Computed values

## LiYS2 (I-42d)
QSGW results
theoretical VBM–CBM gap: 5.19 eV

## InB4NAs4 (R3m, rhombohedral), +2.4% biaxial strain in the (10-10) plane, other dimensions held
PBEsol results
lowest optical-branch frequency at the BZ center (negative for an imaginary mode): 64.78 cm^-1

## silver gold sulfide AgAuS (P2_1/m, monoclinic), -2% biaxial strain in the (100) plane
HSE06+D3(BJ) results
theoretical VBM–CBM gap: 0.63 eV

## Ta-Pt-Ni compound TaPt2Ni (I4/mmm, tetragonal)
SevenNet-l3i5 (machine-learned potential) results
remark: without LO-TO splitting
top zone-centre optical mode: 200 cm^-1

## Y-Rh-Al compound YRhAl5 (P4/mmm, tetragonal)
PBEsol results
K_0: 101 GPa

## manganese platinum nickel nitride MnPtNi2N (P4/mmm, tetragonal)
PBEsol results
unit-cell parameter a: 3.778 Å
c: 3.798 Å
D_calc: 11.68 g/cc
mean NN distance: 2.047 Å

## hafnium zirconium titanium sulfide HfZrTiS6 (P3m1, trigonal), +1.5% uniaxial strain along [11-20], other dimensions held
rVV10 results
strain energy per atom: 1.821 meV atom⁻¹
σ (uniaxial, tension positive): 1.917 GPa

## Mn-Mo-W compound Mn6Mo2W (Fmmm, orthorhombic)
GAM results
remark: doubtful
volume per atom: 14.5 Å3/atom